DFT results

[rev-vdW-DF2] IrH(PF3)4 on Ir(111) with 3.7 preadsorbed N atoms per nm², slab area 1.61 × 10⁻¹⁴ cm² per cell (remark: an adsorbed state may be short-lived): Bader charge on the adsorbate (net) = -0.08 e, adsorption-induced work function shift Δφ = -0.30 eV, largest harmonic frequency of the adsorbed species = 1849 cm⁻¹
[r2SCAN+rVV10] SiH2I2 on GaN(0001) where each top Ga atom carries either OH (three in four) or H2O (one in four), molecular adsorbate, areal density 0.95 nm⁻² (remark: the slab has an unscreened polarization field; the surface is metastable, as it has a lower form; at best metastable, as a reacted form is lower in r2SCAN+rVV10; a bond of the surface opens): Bader charge on the adsorbate (net, positive for electron loss) = 0.15 e, adsorbate-induced shift of the vacuum level = 1.40 eV